Simulation summary

Formula & Symmetry & Functional & Energy of formation [eV per atom] & experiment \\
\hline
strontium copper nitride SrCuN & Pnma, #62 & DFT-r2SCAN & -0.55 & - \\
sodium niobium oxide NaNbO$_{3}$ & R3c, #161 & r²SCAN+rVV10 & -2.80 & NaNbO3 (Pbcm): formation enthalpy -1315.9 kJ/mol, or -2.7277 eV/atom (298 K) \\
GePN$_{3}$ & P2$_{1}$, #4 & DFT-r2SCAN & -0.28 & - \\
RbBaPO4 & Pnma & r²SCAN+rVV10 & -2.94 & - \\